- orthorhombic Ge6 Ta1 Zr2(001) surface (C222), 20.8 Å thick film: HISS calculated band gap 0.00 eV